Calculated properties

tetragonal NbAlO4 (I-4m2), initial space group Imm2 by LDA (remark: doubtful: it includes the strain energy of another functional's geometry) => relative energy E_rel (reference: I-4m2 structure) 0.01 meV/atom